Calculated properties

Formula  Space group  Method  F$_{vib}$(50 K) [meV per atom]  F$_{vib}$(100 K) [meV per atom]  F$_{vib}$(200 K) [meV per atom]  F$_{vib}$(298 K) [meV per atom]  F$_{vib}$(600 K) [meV per atom]  F$_{vib}$(1000 K) [meV per atom]
CaMnSbO6  P-31c  r2SCAN+U  67  65  56  40  -45  -213
matlockite PbClF  -  r2SCAN meta-GGA  25  19  -6  -42  -197  -461
HfFe$_{4}$Al$_{8}$  I4/mmm, no. 139  r2SCAN meta-GGA  48  46  36  16  -84  -275
Ba$_{4}$In$_{2}$Te$_{2}$S$_{5}$  P4/mbm, no. 127  r2SCAN+rVV10  24  18  -7  -43  -198  -463
Ba$_{3}$YFe$_{2}$O$_{9}$  P3m1, no. 156  r2SCAN+U  55  53  40  20  -82  -274
Cu2Mg11O13  C2/m  r2SCAN meta-GGA  71  70  65  53  -19  -170
Y$_{3}$Co$_{2}$Ge$_{4}$  C2/m, no. 12  r2SCAN meta-GGA  30  26  8  -22  -156  -394
RbGa3(SeO3)2F6  P63mc  r2SCAN meta-GGA  61  58  46  26  -73  -260
hexagonal Gd2O2S  P-3m1  r2SCAN meta-GGA  48  46  34  12  -94  -292
SrCaB5O9Cl·H2O  P1  r2SCAN meta-GGA  129  128  121  110  48  -81
Sn$_{3}$(P$_{2}$O$_{7}$)$_{2}$  P2$_{1}$/c, no. 14  r2SCAN meta-GGA  90  88  78  63  -17  -173
NiRh2S4  Fd-3m  r2SCAN meta-GGA  44  42  30  8  -99  -300
Gd2SnI2  P-3m1  r2SCAN+rVV10  16  8  -24  -67  -244  -539
Sc$_{5}$Sn$_{3}$  P6$_{3}$/mcm, no. 193  r2SCAN meta-GGA  29  26  6  -24  -160  -400
HfGeS4  Cmc21  r2SCAN+rVV10  42  39  24  0.0  -116  -328
CuBr$_{2}$  C2/m, no. 12  r2SCAN+rVV10  22  15  -13  -52  -215  -491
BaPr$_{2}$PdO$_{5}$  P4/mbm, no. 127  r2SCAN meta-GGA  49  47  33  10  -100  -303
Nb$_{3}$Ni$_{3}$C  Fd$\bar{3}$m, no. 227  r2SCAN meta-GGA  43  41  25  0.0  -118  -332
Ba$_{2}$GdInSe$_{5}$  Cmc2$_{1}$, no. 36  r2SCAN+rVV10  20  14  -13  -52  -214  -489
ordered Hf$_{0.5}$Zr$_{0.5}$O$_{2}$  I4$_{1}$/a, no. 88  r2SCAN meta-GGA  67  66  56  39  -47  -218
4H-Ge  -  r2SCAN meta-GGA  35  32  14  -13  -140  -366
Eu2Cu6P5  I4/mmm  r2SCAN meta-GGA  32  28  8  -22  -157  -396
L12 NbZn$_{3}$  -  r2SCAN meta-GGA  31  27  10  -19  -149  -382
CaZn$_{2}$As$_{2}$  P$\bar{3}$m1, no. 164  r2SCAN meta-GGA  27  23  3  -29  -170  -416